DFT results

Crystal  Space group  Case  Theory  Remark  Result
GaAs  F-43m, #216  Ti dopant on the Ga sublattice at the As-core Lomer dislocation (pure edge), Burgers vector 1/2⟨110⟩, line along ⟨110⟩, glide plane (001), core structure: 5/7 ring, one defect per 16.0 Å of line  HSE06 on r2SCAN geometries  not checked against measurements; the crystal between the cell's cores is strongly sheared  equilibrium charge state q at the dislocation core for E_F = E_VBM + 47% of E_g -1 e; thermodynamically stable defect charge state in bulk, E_F at 47% of the band gap above the VBM 0.00 e; +1/0 charge-state transition energy in the bulk crystal, away from the dislocation, referenced to the bulk valence band edge 0.29 eV; 0/-1 charge-state transition energy in the bulk crystal, away from the dislocation, referenced to the bulk valence band edge 1.17 eV
Si  Fd-3m, #227  Au interstitial at the perfect screw dislocation, Burgers vector 1/2⟨110⟩, line along ⟨110⟩, core structure: glide set, reconstructed with a double period, one defect per 15.4 Å of line  HSE06 on r2SCAN geometries  not checked against measurements  stable q (core site, E_F − E_V = E_g/2) 1 e; stable q (bulk site, E_F − E_V = E_g/2) 1 e; charge transition level ε(+1/-1) at the dislocation core, relative to the bulk VBM 0.70 eV; +1/-1 charge-state transition energy in the bulk crystal, away from the dislocation, referenced to the bulk valence band edge 0.95 eV
SiC  F-43m  F on C's site at the C core of the 90° Shockley partial, Burgers vector 1/6⟨112⟩, line along ⟨110⟩, glide plane (111), core structure: glide set, with the double-period reconstruction, one defect per 12.3 Å of line  HSE06 on r2SCAN geometries  not checked against measurements  stable q (core site, E_F − E_V = E_g/2) 1 e; stable q (bulk site, E_F − E_V = E_g/2) 2 e; +3/+2 charge-state transition energy in the bulk crystal, away from the dislocation, referenced to the bulk valence band edge 1.09 eV; +2/+1 charge-state transition energy in the bulk crystal, away from the dislocation, referenced to the bulk valence band edge 1.24 eV
InP  F-43m, #216  substitutional Mn on the In site at the P-core undissociated 60° dislocation, Burgers vector 1/2⟨110⟩, line along ⟨110⟩, glide plane (111), core structure: glide set, with a 5/7 ring and a single period, one defect per 16.7 Å of line  HSE06 on r2SCAN geometries  not checked against measurements  equilibrium charge state q at the dislocation core for E_F = E_VBM + 63% of E_g 2 e; thermodynamically stable defect charge state in bulk, E_F at 63% of the band gap above the VBM -1 e; 0/-1 charge-state transition energy in the bulk crystal, away from the dislocation, referenced to the bulk valence band edge 0.11 eV
GaP  F-43m, #216  Zn_i at the 30° P-core Shockley partial, Burgers vector 1/6⟨112⟩, line along ⟨110⟩, glide plane (111), core structure: glide set, with its core atoms paired along the line, one defect per 15.4 Å of line  HSE06 on r2SCAN geometries  not checked against measurements  stable q (core site, E_F − E_V = E_g/2) 0.00 e; stable q (bulk site, E_F − E_V = E_g/2) 2 e; +2/0 charge-state transition energy in the bulk crystal, away from the dislocation, referenced to the bulk valence band edge 1.26 eV